Simulation summary

Formula & Symmetry & System & Theory & Hole effective mass mh* harmonically averaged over directions [m0] \\
\hline
ordered Mg0.6Zn0.4O & R-3m & under an applied pressure of 4 GPa & DFT-PBE & 1.174 \\